Simulation summary

Task: estimate the BKS (force field) result for SiO2 (P6222).
Answer: energy per atom referenced to the P1 structure -209.0 meV atom⁻¹